r2SCAN meta-GGA gives a Zn atom (neighbours O at 1.83, 1.88 and 1.97 Å; nearest metal Zn at 2.80 Å; 2.24 Å from the defect) at interstitial H (charge +1; as a hydroxyl; nearest metals Zn at 2.2 Å, Ga at 2.4 Å, Zn at 2.6 Å, Zn at 2.7 Å and In at 2.7 Å) in amorphous phase of InGaZnO₄ (270 K/ps quench) (remark: not checked against measurements; a learned potential made the glass; without the cell's charged background, about 0.2 eV higher per unit of positive charge; with the core hole its sign may differ) an initial-state Zn 1s core-level binding energy shift relative to the Zn average in the defect-free film of 1.36 eV and an initial-state contribution to the Zn 1s binding energy shift, referenced to the same atom with no defect present of 0.72 eV.
harmonic transition-state theory on r²SCAN+rVV10//rev-vdW-DF2 predicts that CH₃NH₂* dissociation to CH₂NH₂* + H* at the (321) surface of molybdenum (remark: the same calculation in rev-vdW-DF2 missed its lab check on barriers) has a log10 kf(200 °C) in s⁻¹ of 6.9, a log10 kf(300 °C) in s⁻¹ of 7.8, a log10 kf(400 °C) in s⁻¹ of 8.4, a log10 of the site-normalized backward rate constant in s⁻¹ at unit coverages, 300 °C of -0.4 and a log10 of the reactive sticking probability at 300 °C of 0.0.
scalar-relativistic ωB97M-V gives a two-atom system of uncharged Ga and Lu in free space (lowest electronic state found, spin-unrestricted) (remark: unlike r2SCAN's) a number of unpaired electrons (nα − nβ) at r = 0.9 Å of 0.00 and a number of unpaired electrons (nα − nβ) at r = 1.5 Å of 0.00.
r2SCAN meta-GGA gives Ru [P63/mmc] (in shear on (0001) along [1-100], other stresses relaxed) a d(Ru–Ru) (most elongated Ru–Ru bond, shear strain γ = 0%) of 2.641 Å, a d(Ru–Ru) (most elongated Ru–Ru bond, shear strain γ = 1.4%) of 2.659 Å, a d(Ru–Ru) (most elongated Ru–Ru bond, shear strain γ = 3.5%) of 2.690 Å, a d(Ru–Ru) (most elongated Ru–Ru bond, shear strain γ = 7%) of 2.749 Å, a d(Ru–Ru) (most elongated Ru–Ru bond, shear strain γ = 10.5%) of 2.828 Å and a d(Ru–Ru) (most elongated Ru–Ru bond, shear strain γ = 12.2%) of 2.878 Å.